Calculated properties

Calculations on triclinic ordered Mg0.25Hg0.75O in #2 with r2SCAN+rVV10 yield a volumetric mass density of 9.64 g/cm^3, a ΔE vs. competing phases of 69 meV atom⁻¹ and a cohesive energy per atom of 2.95 eV atom⁻¹.
Calculations on zincblende AlP in #216 with r2SCAN yield a shear elastic modulus of 52 GPa and an elastic modulus of 130 GPa.
Calculations on monoclinic InScSb2 in #6 with r2SCAN+rVV10 yield a ΔEf of -0.60 eV atom⁻¹.
With r2SCAN, we obtain for orthorhombic InScBa3Sb4 in #31 a mean atomic volume of 39.6 Å³ per atom.
Calculations on a (210)-oriented cubic BeCo2Ti surface in #225 (no spin) with r2SCAN yield a surface formation energy of 3.11 J m-2.
With r2SCAN, we obtain for Zr2RuO6 in P21/c a ΔEf of -2.79 eV atom⁻¹.
Calculations on tetragonal Re3OsCu2S8 in #121 with r2SCAN yield a ΔEf of -0.41 eV atom⁻¹.
With r2SCAN, we obtain for monoclinic Tm2Sr3Si5 in #11 a ΔEf of -0.61 eV atom⁻¹.